Computed values

MgAl3 (space group P3m1), (0001) surface | r²SCAN | surface energy 0.85 J m-2
O6RuTiY (space group #149) | HSE06, on the structure from r²SCAN, of the electrons alone, at long wavelengths | refractive index 2.321 | linear birefringence 0.391